{"compound": "Mn-doped layered hexagonal ZnO (8.33% of cation sites, layers held flat)", "system": "fully relaxed, single Zn44Mn4O48 SQS", "method": "DFT (r2SCAN)", "remark": "not checked against measurements; a structure has almost no gap, so the k-mesh may be too coarse", "total energy difference with respect to the wurtzite phase [meV per formula unit]": 110.3}
{"compound": "Ga-doped layered hexagonal Zn0.67Mg0.33O with charge-compensating cation vacancies (Ga on 8.33%, vacancies on 4.17% of cation sites), layers held flat", "system": "fully relaxed, single Zn26Mg16Ga4O48 SQS", "method": "r2SCAN+rVV10", "remark": "not checked against measurements", "total energy difference with respect to the wurtzite phase [meV per formula unit]": 4.5}
{"compound": "zinc blende AlN with Li on 8.33% of the cation sites and P on 8.33% of the cation sites", "system": "stress-free, one quasi-random Al40Li4P4N48 cell", "method": "HSE06 on r2SCAN+rVV10 geometries", "remark": "not checked against measurements", "total energy difference with respect to the wurtzite phase [meV per formula unit]": -33.0}
{"compound": "(Mg, Ge) co-doped layered hexagonal GaN with 16.7% Mg and 16.7% Ge on the cation sites, layers held flat", "system": "fully relaxed, single Ga32Mg8Ge8N48 SQS", "method": "DFT-LDA", "remark": "not checked against measurements", "total energy difference with respect to the wurtzite phase [meV per formula unit]": 394.6}
{"compound": "Ca+Hf co-substituted Al0.67Sc0.33N in the zinc blende structure (cation site fractions: Ca 8.33%, Hf 8.33%)", "system": "fully relaxed, single Al24Sc16Hf4Ca4N48 SQS", "method": "HSE06 on r2SCAN+rVV10 geometries", "remark": "not checked against measurements", "total energy difference with respect to the wurtzite phase [meV per formula unit]": 141.5}
{"compound": "rock salt ZnO with Y on 4.17% of the cation sites and compensating vacancies on 2.08% of the cation sites", "system": "stress-free, one quasi-random Zn45Y2O48 cell", "method": "DFT (r2SCAN)", "remark": "the same calculation in r2SCAN+rVV10 missed its lab check", "total energy difference with respect to the wurtzite phase [meV per formula unit]": 164.2}
{"compound": "rock salt GaN with Li on 16.7% of the cation sites and Nb on 16.7% of the cation sites", "system": "stress-free, one quasi-random Ga32Li8Nb8N48 cell", "method": "HSE06 on r2SCAN+rVV10 geometries", "remark": "the same calculation in r2SCAN+rVV10 missed its lab check", "total energy difference with respect to the wurtzite phase [meV per formula unit]": 334.7}
{"compound": "(Sr, Ti) co-doped layered hexagonal AlN with 25% Sr and 25% Ti on the cation sites, layers held flat", "system": "fully relaxed, single Al24Sr12Ti12N48 SQS", "method": "DFT (PBEsol)", "remark": "not checked against measurements", "total energy difference with respect to the wurtzite phase [meV per formula unit]": 219.8}
{"compound": "Al0.75Sc0.25N:Be,O (layered hexagonal, planarity enforced, Be = 8.33% of cations, O = 8.33% of anions)", "system": "fully relaxed, single Al32Sc12Be4N44O4 SQS", "method": "r2SCAN+rVV10", "remark": "not checked against measurements", "total energy difference with respect to the wurtzite phase [meV per formula unit]": 117.2}
{"compound": "Al0.67Sc0.33N in the NaCl (B1) structure containing 2.08% zinc and 2.08% hafnium on the metal sites", "system": "fully relaxed, single Al30Sc16HfZnN48 SQS", "method": "DFT-LDA", "remark": "the same calculation in r2SCAN+rVV10 missed its lab check", "total energy difference with respect to the wurtzite phase [meV per formula unit]": 11.4}